K2NiF4-type Ca2SiO4 (No. 139); DFT-PBEsol (remark: without LO-TO splitting); highest phonon wavenumber at q = 0 (without LO–TO splitting) 743 cm⁻¹
orthorhombic CdHgZnSe3 (cadmium mercury zinc selenide) (No. 44); DFT-PBEsol; formation energy from the elements -0.46 eV per atom